Computed values

freestanding Hf0.5Zr0.5O2 membrane with (100) faces and 8 cation layers, derived from the tetragonal P42/nmc polymorph, planes indexed in a 3.6 × 3.6 × 5.2 Å lattice, alternating hafnium and zirconium planes, oxygen adatoms bound as peroxide at 3 per 37 Å² on each face | r2SCAN+rVV10 (remark: not checked against measurements; it may have no barrier to the lower form; only metastable) | effective coordination number in cation layer 1 (counted from the face with the higher vacuum level) 6.8 | effective coordination number in cation layer 2 (counted from the face with the higher vacuum level) 7.1 | effective coordination number in cation layer 3 (counted from the face with the higher vacuum level) 6.8 | effective coordination number in cation layer 4 (counted from the face with the higher vacuum level) 6.8 | effective coordination number in cation layer 5 (counted from the face with the higher vacuum level) 6.8 | effective coordination number in cation layer 6 (counted from the face with the higher vacuum level) 7.2